Computed values

Crystal  Space group  Case  Method  Remark  Result
Nb2O3  R-3  (01-12) surface, ending in NbO (out of NbO2) over O (out of NbO2) and NbO  DFT-r2SCAN  -  surface formation energy 1.31 J m-2
Cs3AlAs2  P21/c  (001) surface, ending in Cs over Cs and As, from the bulk band edges  r²SCAN+rVV10  -  electron affinity χ 0.87 eV
Bi₃B₅O₁₂  Pnma  Pb_{Bi}, 4c position, (x, y, z) = (0.04, 0.25, 0.19), growth chemical potentials minimizing the defect's E_form  r²SCAN+rVV10 with HSE06 band edges  further charges may be stable  defect formation energy with E_F halfway between the VBM and CBM -0.04 eV
Ga4SbAs3  P-43m  (210) surface, ending in half a plane of Ga over SbAs, from the bulk band edges  r²SCAN+rVV10  -  ionization energy 4.73 eV